Computed values

## rock-salt NbC (Fm-3m), dilute U solute
r2SCAN results
solution energy of U on the Nb site: -0.88 eV
E_sol(U_Nb) at the solubility limit: 0.02 eV
volume change per U atom substituting for Nb: 7.8 Å3
E_b(U_Nb–vacancy): -0.42 eV